compound  symmetry  system  theory  remark  result
CdTe  -  Ni-for-Cd substitution (Ni_Cd), at the chemical potential limit most favorable to the defect  r²SCAN+rVV10 with HSE06 band edges  further charges may be stable  E_form (E_F at midgap) 0.83 eV
ZnCu2SiSe2S2  C2  (110) slab, terminated by a half layer of Se, with Cu beneath, from the bulk band edges  HSE  -  ionization potential 6.21 eV
W4ZrO12  I4/mmm  -  r²SCAN+U  -  net magnetic moment μ 0.00 μ_B/atom
Ga2Si2O7  P2_1/c  Ga on the Si site (Ga_Si)  r²SCAN with HSE06 band edges  further charges may be stable  charge-state transition level (2+/0) referenced to the VBM 0.35 eV; charge-state transition level (2+/0) under the CBM 5.48 eV; charge-state transition level (0/1−) referenced to the VBM 1.61 eV; charge-state transition level (0/1−) under the CBM 4.22 eV
InAu3Ba6  P2_1/m  Au and In on each other's sites, charge: 0  r²SCAN  -  formation energy of a close antisite pair 0.40 eV
Cd3HgTe4  I-42m  Te on the Hg site (Te_Hg)  r²SCAN+rVV10 with HSE06 band edges  further charges may be stable  charge-state transition level (2+/1+) referenced to the VBM 0.09 eV; charge-state transition level (2+/1+) under the CBM 1.05 eV; charge-state transition level (1+/0) referenced to the VBM 0.38 eV; charge-state transition level (1+/0) under the CBM 0.77 eV; charge-state transition level (0/2−) referenced to the VBM 1.13 eV; charge-state transition level (0/2−) under the CBM 0.01 eV
Ba3Se4I2  C2/c  (11-1) slab, I-terminated, with Ba beneath, from the bulk band edges  r²SCAN+rVV10  -  ionization potential 4.96 eV
Al3GaAs4  P-43m  Ga on the Al site (Ga_Al), at the chemical potential limit most favorable to the defect  r²SCAN with HSE06 band edges  -  energy of formation for net charge 0 with the electron chemical potential at the VBM 0.00 eV
cubic Sr2Si  Fm-3m  (110) surface, ending in Sr2Si over Sr2Si  r²SCAN  -  Δz of surface Sr (positive away from the slab center) -0.06 Å; Δz of surface Si (positive away from the slab center) -0.18 Å
Ga5FeU  P4/mmm  (001) slab, terminated by a half layer of Fe, with 2 Ga beneath  r²SCAN  -  Δz of surface Fe (positive away from the slab center) -0.50 Å
Al5Cu2Ca  Immm  (011) slab, terminated by a half layer of Ca, with Al beneath  r²SCAN  -  Δz of surface Ca (positive away from the slab center) -0.29 Å
alpha-quartz GeO2  P3121  interstitial Li, in the growth that favours it most  r²SCAN with HSE06 band edges  further charges may be stable  energy of formation for net charge +1 with the electron chemical potential at the VBM -3.43 eV
Sr3Pt4Si2  C2/m  (010) surface, ending in Sr3Pt4Si2 over Sr3Pt4Si2  r²SCAN  -  direction-averaged surface stress (tensile positive) 0.8 N/m
Cd0.875Pd0.125Se  P6_3mc  random alloy  r²SCAN+rVV10  The cell didn't keep the structure that is given, since its atoms moved up to 1.1 Å from their sites and it was strained by 9%, so its values are those of a distorted form  heat of formation -0.60 eV per atom
Ba3Si2B6O16  P-1  Be on B's site, site 2i at 0.32 0.76 0.3  r²SCAN with HSE06 band edges  -  unpaired electron number in the q = 0 state 1; unpaired electron number in the q = -1 state 0.00
V0.5Mn0.5B  Cmcm  random alloy  r²SCAN  -  enthalpy of mixing 47.5 meV per atom; alloy interaction parameter 0.380 eV per shared site; net magnetic spin moment μ_spin 0.51 μ_B/atom; mass per unit volume 6.07 g/cm³; relative excess volume V^E/V_Vegard 0.8 %
MgBa4Si2N6  Fddd  C-for-N substitution (C_N), 16f site at (0.12, 0.51, 0.12)  r²SCAN with HSE06 band edges  -  unpaired electron number in the q = +1 state 0.00; unpaired electron number in the q = 0 state 1; unpaired electron number in the q = -1 state 0.00
SnV7  I4/mmm  (001) slab, terminated by 2 V, with 2 V and 2 V beneath  r²SCAN  -  workfunction 3.84 eV
CuAgF3  P-1  neutral Ag vacancy (V_Ag), Wyckoff position 2i (0.46, 0.01, 0.75), Ag-rich limit  r²SCAN  -  defect formation enthalpy ΔH_f 1.04 eV
Tm11Ce4S22  C2/m  (100) slab, S-terminated, with Tm beneath and, on the other side, S-terminated, with Tm and S beneath  r²SCAN  -  average surface formation energy 0.97 J m-2; mean tensile surface stress τ (in-plane average) 0.1 N/m
TaZn2N3  Cmc2_1  Zn vacancy (V_Zn)  r²SCAN with HSE06 band edges  -  unpaired electron number in the q = +1 state 1; unpaired electron number in the q = 0 state 0.00; unpaired electron number in the q = -1 state 1; unpaired electron number in the q = -2 state 0.00
BiYSe3  P2_1/m  Pm-for-Bi substitution (Pm_Bi), at the chemical potential limit most favorable to the defect  r²SCAN+rVV10 with HSE06 band edges  -  E_form (E_F at midgap) 0.12 eV
sinoite (Si2N2O)  -  C-vacancy pair (C_N–V_O)  HSE  -  pair binding energy (positive if bound) for (C_N–V_O)[2+] from C_N[0] + V_O[2+] 0.05 eV; pair binding energy (positive if bound) for (C_N–V_O)[1+] from C_N[0] + V_O[1+] 1.15 eV; pair binding energy (positive if bound) for (C_N–V_O)[0] from C_N[0] + V_O[0] 0.24 eV; pair binding energy (positive if bound) for (C_N–V_O)[1−] from C_N[1−] + V_O[0] 0.24 eV; pair binding energy (positive if bound) for (C_N–V_O)[2−] from C_N[1−] + V_O[1−] -0.43 eV
BN  P6_3/mmc  (0001) slab, BN-terminated, with BN beneath  r²SCAN+rVV10  -  surface energy per unit area 0.16 J m-2
Hf3GeO8  I-42m  neutral Ge vacancy (V_Ge), Ge-rich conditions  r²SCAN  -  defect formation enthalpy ΔH_f 9.53 eV
ZrHfO4  Pc  Sr-Y pair (Sr_Hf–Y_Hf), atomically ordered alloy  r²SCAN  the host may rearrange around Sr_Hf–Y_Hf(+2); the host may rearrange around Sr_Hf(+2)  pair binding energy (positive if bound) for (Sr_Hf–Y_Hf)[2+] from Sr_Hf[2+] + Y_Hf[0] 0.19 eV
SnPbTe2  R-3m  (10-14) slab, SnPbTe2-terminated, with SnPbTe2 beneath, from the bulk band edges  r²SCAN+rVV10  -  ionization potential 4.37 eV
hexagonal La2O3  P-3m1  Ge on La's site next to Hf on La's site  PBE0  the host may rearrange around Ge_La–Hf_La(0)  charge-state transition level (2+/0) referenced to the VBM 3.68 eV
VSrN2  P2_1/c  (100) slab, Sr-terminated, with N beneath, from the bulk band edges  HSE  -  ionization potential 1.72 eV
stannite-type InZn2CuSe4  -  Cu vacancy (V_Cu)  r²SCAN with HSE06 band edges  -  charge-state transition level (0/1−) referenced to the VBM 0.06 eV; charge-state transition level (0/1−) under the CBM 1.37 eV
In8Ca19N7  Fm-3m  (100) slab, In4N-terminated, with 5 Ca beneath  r²SCAN  -  workfunction 3.48 eV
ScY3O6  Cmc2_1  Cl-for-O substitution (Cl_O), on the 8b lattice site at 0.16, 0.01, 0.27  r²SCAN with HSE06 band edges  further charges may be stable  charge-state transition level (1+/0) referenced to the VBM 4.61 eV; charge-state transition level (1+/0) under the CBM 0.78 eV